| formula | system | method | remark | result |
|---|---|---|---|---|
| clean W(110) surface | reaction Hf(OiPr)4 → Hf(OiPr)3* + OiPr* (Hf(OiPr)4 = tetraisopropoxohafnium) at a full inhibitor layer of bis(dimethylamino)dimethylsilane (bound by SiMe2(NMe2)2 → SiC4H12N* + C2H6N*; 1.3 per nm²), at a gas pressure of 10 Pa, in a 1.48 nm² simulation cell | transition-state theory on r2SCAN+rVV10 | not checked against measurements; from a constrained structure, not a true saddle; the inhibitors move aside, over an unknown barrier; with estimated vibrations | log10 of the forward prefactor in s⁻¹ at 250 °C, with the adsorbed state as the initial state 10.3; common logarithm of the forward reaction rate coefficient (per second, from the adsorbed state) at 250 °C -9.8 |
| amorphous Si3N4 film surface with NH2 and NH site densities of 4.3 and 4.3 nm⁻², respectively | reaction N-[C3H7Cl2Si]* + MoCl5 → N-MoCl4* + [C3H7Cl2Si]Cl at a full inhibitor layer of trichloro(propyl)silane (bound by Si(nPr)Cl3 + H* → SiC3H7Cl2* + HCl; 2.6 per nm²), less one molecule per cell,, at a gas pressure of 10 Pa, in a 1.16 nm² simulation cell | transition-state theory on r2SCAN+rVV10 | not checked against measurements; from a constrained structure, not a true saddle; its edge-sharing tetrahedra may be unusually reactive; one patch of a glass that a learned potential made; the slab has a lower form; with estimated vibrations | log10 of the forward prefactor in s⁻¹ at 400 °C, with the adsorbed state as the initial state 13.2; common logarithm of the forward reaction rate coefficient (per second, from the adsorbed state) at 400 °C -6.3 |
| methylated amorphous SiO2 (a model of SiOCH), with 2.8 Si-CH3 and 1.4 OH per nm² | reaction O-H* + Ru(tmm)(CO)3 → O-Ru(CO)3(tmm·H)* (Ru(tmm)(CO)3 = tricarbonyl(trimethylenemethane)ruthenium) at a full inhibitor layer of (dimethylamino)dimethyl(3,3,3-trifluoropropyl)silane (bound by SiMe2(C2H4CF3)(NMe2) + H* → SiC5H10F3* + C2H7N; 0.7 per nm²), 1.45 nm² cell, gas at 10 Pa | transition-state theory on r2SCAN+rVV10 | not checked against measurements; an unconfirmed saddle; one patch of a glass that a learned potential made; the slab may have a lower form; with estimated vibrations | log10 of the forward prefactor in s⁻¹ at 250 °C, with the adsorbed state as the initial state 13.1; common logarithm of the forward reaction rate coefficient (per second, from the adsorbed state) at 250 °C -6.6 |
| clean Ru(0001) surface | reaction [C6H6N]* + Ru(cymene)(chd) → [C6H6N]Ru(cymene)* + chd (Ru(cymene)(chd) = (1,3-cyclohexadiene)(p-cymene)ruthenium) at a full inhibitor layer of aniline (bound by aniline → C6H6N* + ½ H2; 1.9 per nm²), at a gas pressure of 10 Pa, in a 1.57 nm² simulation cell | transition-state theory on r2SCAN+rVV10 | not checked against measurements; from a constrained structure, not a true saddle; with estimated vibrations | log10 of the forward prefactor in s⁻¹ at 250 °C, with the adsorbed state as the initial state 12.3; common logarithm of the forward reaction rate coefficient (per second, from the adsorbed state) at 250 °C -7.8 |
| clean Cu(111) surface | reaction Ru(EtCp)2 → Ru(EtCp)* + EtCp* (Ru(EtCp)2 = bis(ethylcyclopentadienyl)ruthenium) at a full inhibitor layer of butanethiol (bound by BuSH → C4H9S* + ½ H2; 6.1 per nm²), at a gas pressure of 10 Pa, in a 1.48 nm² simulation cell | transition-state theory on r2SCAN+rVV10 | not checked against measurements; a surface atom is drawn up, over an unknown barrier; from a constrained structure, not a true saddle; its electronic state is in doubt; with estimated vibrations | log10 of the forward prefactor in s⁻¹ at 250 °C, with the adsorbed state as the initial state 13.9; common logarithm of the forward reaction rate coefficient (per second, from the adsorbed state) at 250 °C -32.7 |